First-principles data

formula; symmetry; functional; shortest N–H bond length [Å]; shortest Be–F bond length [Å]
Be(NH₃)₂F₂; P2₁/c, no. 14; r2SCAN+rVV10; 1.02; 1.53